* ZrS (P4/nmm): r²SCAN spin polarisation of the current, negative for the minority spin 0.00 %, lowest plasma frequency of any direction 2.68 eV, highest plasma frequency of any direction 6.95 eV, resistivity times mean free path 9.6 10⁻¹⁶ Ω m², resistivity times mean free path, along the best axis 7.2 10⁻¹⁶ Ω m², resistivity times mean free path, along the worst axis 28.3 10⁻¹⁶ Ω m²
* Ba2Ag3In2 (Cmcm): r²SCAN spin polarisation of the current, negative for the minority spin 0.00 %, lowest plasma frequency of any direction 2.85 eV, highest plasma frequency of any direction 3.53 eV, resistivity times mean free path 25.1 10⁻¹⁶ Ω m², resistivity times mean free path, along the best axis 22.5 10⁻¹⁶ Ω m², resistivity times mean free path, along the worst axis 28.5 10⁻¹⁶ Ω m²
* Sc5AsS4 (Immm): r²SCAN spin polarisation of the current, negative for the minority spin 0.00 %, lowest plasma frequency of any direction 4.89 eV, highest plasma frequency of any direction 5.90 eV, resistivity times mean free path 11.9 10⁻¹⁶ Ω m², resistivity times mean free path, along the best axis 9.8 10⁻¹⁶ Ω m², resistivity times mean free path, along the worst axis 13.6 10⁻¹⁶ Ω m²
* LiSrGe₂ (Pnma, #62): r²SCAN spin polarisation of the current, negative for the minority spin 0.00 %, lowest plasma frequency of any direction 1.38 eV, highest plasma frequency of any direction 4.01 eV, resistivity times mean free path 31.8 10⁻¹⁶ Ω m², resistivity times mean free path, along the best axis 21.6 10⁻¹⁶ Ω m², resistivity times mean free path, along the worst axis 113.4 10⁻¹⁶ Ω m²